DFT results

Calculations on a nearest-neighbor Al_Ge–Y_Ge pair in hexagonal GeO2 (charge -1, spin 1/2, about C1 symmetry, nucleus: Ge with 4 O at 1.72 to 1.75 Å, 3.09 Å from the atom with the most spin) with HSE yield a ⁷³Ge NQCC (eQV_zz/h) of 23.3 MHz, an asymmetry parameter of the electric-field-gradient (EFG) tensor of 0.69, a Voronoi atomic spin population ρ of -0.002 electrons and a p-projected spin magnetization within the atom's PAW sphere of -0.001 electrons.